formula  space group  case  functional  remark  mean atomic volume [A^3/atom]
orthorhombic Pb3Sn5Si2  Imm2  -1.5% biaxial strain in the (010) plane  SevenNet-0 (machine-learned potential)  doubtful: it relaxed to a cell whose proportions differ from the given one's by over 8%  34.6
rhombohedral Co3RuGeSi3  R3  -1% biaxial strain in the (0001) plane  DFT (LDA)  -  11.3
tetragonal La2SmO4Cl  P4/mmm  -  DFT-HSE06  -  18.9
cubic ZnCoRhTi  F-43m  -  DFT-r2SCAN  -  12.9